Calculated properties

| Compound | Space group | System | Functional | Remark | Result |
|---|---|---|---|---|---|
| hydroxylated α-cristobalite SiO2(101) with 4.9 single silanols per nm² | - | reaction O-V(NMe2)3* → O-V(NMe2)(NMeCH2)* + HNMe2 (hydrogen transfer between ligands; following O-H* + V(NMe2)4 → O-V(NMe2)3* + HNMe2; the grafted V is bonded to one O of the surface), 1.63 nm² simulation cell | r²SCAN+rVV10 | not checked against measurements; the reference surface isn't in its lowest form | activation barrier (from the start of the path) 1.66 eV; reverse barrier (from the adsorbed products) 0.93 eV; overall barrier (largest rise from any state to a later one, desorption included) 1.69 eV |
| Si–Si bond scission by aqueous HF2⁻ in SiF3-Si(SiH3)2GeH3 (SiGe cluster model) | - | plus 3 explicit H2O, etchant conc. 1 M, proceeding associatively | ωB97M-V/SMD//B3LYP-D4 | this method missed its lab check | Gibbs energy of the product complex relative to the separated reactants (25 °C) -142.7 kJ/mol |
| In-Zn-O in the amorphous phase (In:Zn at. ratio 1:5) | - | O atom (bonded to 1 In and 3 Zn; 3.61 Å from the defect) at interstitial H (charge -1; as a hydroxyl; nearest metals Zn at 2.4 Å, Zn at 2.4 Å, Zn at 2.7 Å, Zn at 2.7 Å and Zn at 3.0 Å) | HSE06 on r²SCAN geometries | such values missed their lab check; a learned potential made the glass; it may ionize in a larger cell; metals trap two of the electrons, and in HSE06 such forms are almost never as stable as charge +1; includes a lasting rearrangement of the glass | quadrupole coupling C_Q of ¹⁷O 2.80 MHz |
| amorphous multicomponent oxide with In, Ga and Zn cations in a mole ratio of 1:3:6 | - | Zn atom (bonded to 4 O; 3.34 Å from the defect) at an O vacancy with one H 3.6 Å away (charge -1; as H on metal; the missing O was bonded to 4 Zn; the metals nearest to the vacant site are Zn at 1.6 Å, In at 1.6 Å, Zn at 1.9 Å, Zn at 3.3 Å and Zn at 3.5 Å) | DFT-r2SCAN | not checked against measurements; a learned potential made the glass; metals trap two of the electrons, and in HSE06 such forms are almost never as stable as charge +1; without the cell's charged background, about 0.2 eV higher per unit of positive charge; with the core hole its sign may differ | initial-state Zn 1s binding-energy shift (relative to its element's mean in the defect-free film) -0.35 eV; initial-state Zn 1s binding-energy shift (relative to the same atom without the defect) -0.05 eV |
| clean amorphous Al2O3 surface | - | intact adsorbed TiCl4, adsorption density 0.90 nm⁻² | r²SCAN on r²SCAN+rVV10 geometries | one small patch, and a learned potential made the glass; at best metastable, as a reacted form is lower | shift of the vacuum level by the adsorbate (relative to the adsorbate-free surface) 0.37 eV |
| lone Zr ad-atom directly on TiC(100), with no layer in between | - | - | transition-state theory on rev-vdW-DF2 with r²SCAN+rVV10's prefactor | the same calculation in r2SCAN+rVV10 missed its lab check on barriers | rate per path of hopping in the easiest direction (25 °C) 8100 s⁻¹; rate per path of hopping in the easiest direction (100 °C) 520000 s⁻¹; rate per path of hopping in the easiest direction (250 °C) 6.1e+07 s⁻¹; rate per path of hopping in the easiest direction (400 °C) 8.5e+08 s⁻¹ |
| iridium | Fm-3m, No. 225 | randomly distributed Pt_Ir substitutional defects, N_defects/N_sites = 25.0/100, static ions, directional average | LDA + Kubo-Greenwood on PBEsol geometries | spin-orbit coupling, which is left out, would probably raise it | residual resistivity 12.7 μΩ cm; residual resistivity per defect concentration 0.51 μΩ cm per % of sites |
| (10-14) facet of MnCl2 | - | reaction Mn(Me2amd)* + Cl* + H(Me2amd)(g) → Mn(Me2amd)2* + HCl(g) (Me2amd = N,N'-dimethylacetamidinate) at a top Mn atom (originally bonded to 5 Cl), in-plane supercell area: 1.58 nm2 | RPBE//r²SCAN+rVV10 | not checked against measurements | reaction energy of the ligand's uptake 1.30 eV |
| ligand-exchange pathway from GaH2(CH3) + AlH3 to GaH3 + AlH2(CH3) in the gas phase | - | - | ωB97M-V//ωB97X-D3(BJ) | not checked against measurements | reaction enthalpy at 298 K -12.5 kJ/mol; Gibbs energy of reaction at 100 °C and 1 bar -12.9 kJ/mol; Gibbs energy of reaction at 200 °C and 1 bar -13.0 kJ/mol; Gibbs energy of reaction at 300 °C and 1 bar -13.1 kJ/mol; Gibbs energy of reaction at 400 °C and 1 bar -13.3 kJ/mol |
| hydroxylated anatase TiO2(001), with 4.7 terminal OH per nm² | - | reaction OH* + HCOOH → O2CH* + H2O (surface group's replacement), 1.28 nm² cell | r²SCAN+rVV10 | - | zero-point correction to the adsorption energy before reaction 0.04 eV; zero-point correction to the reaction energy (from the separated reactants to the separated products) -0.04 eV |
| aqueous H2O + Hf(OH)3(NHHf(OH)3) reaction that gives Hf(OH)3(NH2) + Hf(OH)4 | - | 1 mol dm⁻³ in pure water, undissociated forms, no explicit solvent | LC-ωPBE-D3(BJ)/SMD//B3LYP-D4 | checked against only a few measurements | Gibbs energy of reaction at 25 °C -66.5 kJ/mol |
| amorphous multicomponent oxide with In, Ga and Zn cations in a mole ratio of 2:1:3 | - | O atom (bonded to 1 In, 1 Ga and 1 Zn; 2.66 Å from the defect) at interstitial H (charge -1; as H on metal; nearest metals Zn at 1.6 Å, Zn at 1.7 Å, Zn at 2.8 Å, Zn at 2.8 Å and Ga at 3.0 Å) | DFT-r2SCAN | not checked against measurements; a learned potential made the glass; usually not the lowest form at this charge; without the cell's charged background, about 0.2 eV higher per unit of positive charge; with the core hole its sign may differ | initial-state O 1s binding-energy shift (relative to its element's mean in the defect-free film) -0.38 eV; initial-state O 1s binding-energy shift (relative to the same atom without the defect) -0.05 eV |
| amorphous In-Ga oxide (In:Ga = 1:5) | - | Ga atom (bonded to 4 O; 3.56 Å from the defect) at an O vacancy (charge +2; the missing O was bonded to 1 In and 2 Ga; nearest metals Ga at 1.7 Å, Ga at 2.3 Å, In at 2.5 Å, Ga at 3.0 Å and Ga at 3.2 Å) | HSE06 on r²SCAN geometries | such values missed their lab check; a learned potential made the glass; the sign means little, as η is near 1 | quadrupole coupling C_Q of ⁷¹Ga 7.3 MHz |
| wurtzite beryllium oxide | - | point defect K(Be) | DFT-HSE06 | not checked against measurements | zero phonon line (electron capture at charge 0) 7.95 eV; relaxation energy (electron capture at charge 0) 1.44 eV; mean phonon energy (electron capture at charge 0) 100 meV; lower bound on the Huang Rhys factor (electron capture at charge 0) 14.4; classical barrier to nonradiative capture (electron capture at charge 0) 7.34 eV; emission peak if radiative (electron capture at charge 0) 6.51 eV |
| the reaction Pt(CH3)3(Cp)* → Pt(CH2)(CH3)2(Cp)* + H* on Si-terminated PtSi(011) (axes b < a < c) precovered with 3.8 N(CH3)2 per nm² | - | 1.58 nm² cell | rev-vdW-DF2 | this method missed its lab check on clean surfaces' barriers | activation barrier from the adsorbed reactant 1.67 eV; energy of the transition state relative to the gas-phase reactant 1.16 eV |
| α-Ga2O3 (R-3c) with W/(W+Ga) = 6.25% (2.6×10²¹ cm⁻³) | - | periodic dopants in the neutral charge state, lattice vectors of the r2SCAN-relaxed undoped host, spin-orbit effects omitted | LAK on r²SCAN geometries | not checked against measurements | mean energy of the minority-spin W d level in the conduction band (above the valence band edge) 6.76 eV; bottom of the minority-spin W d level in the conduction band (above the valence band edge) 6.43 eV; top of the minority-spin W d level in the conduction band (above the valence band edge) 7.07 eV; filling of the minority-spin W d level in the conduction band 0.0 %; share on W of the minority-spin W d level in the conduction band 65 % |